First-principles data

Within harmonic transition-state theory on RPBE//rev-vdW-DF2, the reaction Al(C2H5)3* → Al(C2H5)2* + C2H5* on Al/Rh-terminated RhAl(110) precovered with 3.0 PF3 per nm² (surface cell area 1.01 nm²) (remark: a bond is so stretched that an adsorbate may be little more than its pieces; the layer rearranges into a higher form than its reference, and a lower one may exist; an adsorbed state may be short-lived; it may split as it lands; may be too fast, as any rise to the separated fragments isn't counted; the reactant is unbound in this method, so this means little) is found to have a log10 of the forward rate constant in s⁻¹ (200 °C) of 9.7, a log10 of the forward rate constant in s⁻¹ (300 °C) of 10.2 and a log10 of the forward rate constant in s⁻¹ (400 °C) of 10.5.
RhCl(PF3)2(ads) → RhCl(PF3)(ads) + PF3(ads) on O-covered Rh(111), initial O coverage 10.2 atoms nm⁻² (surface cell area 1.57 nm²) was studied in harmonic transition-state theory on rev-vdW-DF2 (remark: this method missed its lab check on clean surfaces' barriers; the barrier may be too high, as the path starts above the reactants' lowest state; may be too fast, as any rise to the separated fragments isn't counted), where its log10 of the forward rate constant in s⁻¹ (200 °C) equals -0.5, its log10 of the forward rate constant in s⁻¹ (300 °C) equals 1.8, its log10 of the forward rate constant in s⁻¹ (400 °C) equals 3.3 and its log10 of the reaction probability per collision from the gas (300 °C, if the layer doesn't block it) equals 0.0.
Within harmonic transition-state theory on optB88-vdW//rev-vdW-DF2, MoBr2_ads → MoBr_ads + Br_ads on silicon-terminated Mo5Si3(110) (remark: the same calculation in rev-vdW-DF2 missed its lab check on barriers) is found to have a log10 of the forward rate constant in s⁻¹ (200 °C) of -1.6, a log10 of the forward rate constant in s⁻¹ (300 °C) of 0.9, a log10 of the forward rate constant in s⁻¹ (400 °C) of 2.7 and a log10 of the backward rate constant in s⁻¹ (300 °C, per site at unit coverages) of 4.8.
surface scission of the Al–CH3CH(CH2)CH3 bond, Al(CH3CH(CH2)CH3)* → Al* + CH3CH(CH2)CH3*, on RuAl(110) with mixed Al/Ru termination was studied in harmonic transition-state theory on optB88-vdW//rev-vdW-DF2 (remark: the same calculation in rev-vdW-DF2 missed its lab check on barriers), where its log10 of the forward rate constant in s⁻¹ (200 °C) equals 3.0, its log10 of the forward rate constant in s⁻¹ (300 °C) equals 4.6, its log10 of the forward rate constant in s⁻¹ (400 °C) equals 5.8 and its log10 of the backward rate constant in s⁻¹ (300 °C, per site at unit coverages) equals 7.2.